Computed values

r2SCAN+rVV10 with HSE06 band edges predicts that R-3m Bi(01-15) on I4/mmm Bi2O2Se(101) (remark: this method failed a lab check: a barrier's change between two metals on one substrate) has an electron barrier of 0.00345 eV and a hole barrier of 0.945 eV.